DFT results

Fe2Ir7 [P-31m]; HSE06 (remark: not the ground state); mean density of states in a window of roughly ±0.2 eV centred on EF: 0.487 states/eV per atom; spin polarization near the Fermi level: 1.52 %; highest spin moment of any atom: 3.640 μB
Ti4RuRh [P4/mmm]; r2SCAN; mean density of states in a window of roughly ±0.2 eV centred on EF: 0.714 states/eV per atom
Zr2S [P63/mmc]; WC; mean density of states in a window of roughly ±0.2 eV centred on EF: 0.445 states/eV per atom
WSTe [P2/m]; LDA; mean density of states in a window of roughly ±0.2 eV centred on EF: 0.312 states/eV per atom
Hg3MgSr2 [Cm]; r2SCAN; mean density of states in a window of roughly ±0.2 eV centred on EF: 0.661 states/eV per atom
Cu7Au3 [C2/m]; mBEEF; mean density of states in a window of roughly ±0.2 eV centred on EF: 0.269 states/eV per atom
Ge2C3 [R3m], at p = 2 GPa; PBEsol; mean density of states in a window of roughly ±0.2 eV centred on EF: 0.143 states/eV per atom
Zn3Ir5 [Cmmm]; PBEsol; mean density of states in a window of roughly ±0.2 eV centred on EF: 1.008 states/eV per atom
In3AuSr4 [Pmm2]; SCAN+rVV10; mean density of states in a window of roughly ±0.2 eV centred on EF: 0.653 states/eV per atom
NbHf2Ge2 [P4/mbm]; TPSS; mean density of states in a window of roughly ±0.2 eV centred on EF: 0.427 states/eV per atom
Sn2IrRhBa [I-4m2], (100)-plane biaxial strain: +2.4%, cell clamped out of plane; mBEEF; mean density of states in a window of roughly ±0.2 eV centred on EF: 0.407 states/eV per atom
Ni3Nb [Pmmn]; AM05; mean density of states in a window of roughly ±0.2 eV centred on EF: 0.651 states/eV per atom